We ran r2SCAN+U on monoclinic FeCrO₂(OH)₂ [#9] and found that its heat of formation is -1.7 eV per atom. We ran DFT (PBE) on Nb7Sb [P4/mmm] and found that its heat of formation is 0.0 eV per atom. When cubic MgAg₂Sn [#225] is calculated with r2SCAN meta-GGA, the heat of formation is 0.0 eV per atom. When cubic Sr₄CuFe₃O₁₂ [#229] is calculated with r2SCAN meta-GGA, the heat of formation is -2.1 eV per atom.